DFT results

When Al2 As1 In4 Sb5 [P3m1] ((0001)-plane biaxial strain: +2%, cell clamped out of plane) is calculated with r²SCAN (remark: without LO-TO splitting), the highest zone-center phonon is 308 cm⁻¹. When Ba1 Be2 P2 [I4/mmm] is calculated with MACE-MPA-0 (machine-learned potential) (remark: without LO-TO splitting), the highest zone-center phonon is 565 cm⁻¹. We ran HSE on In3 Pd1 Zn4 [P4/mmm] (remark: without LO-TO splitting) and found that its highest zone-center phonon is 170 cm⁻¹. When Al1 H1 Na1 Sb1 [P6<sub>3</sub>mc] (cell parameters taken from NaAlAsH) is calculated with HSE (remark: without LO-TO splitting), the highest zone-center phonon is 1737 cm⁻¹.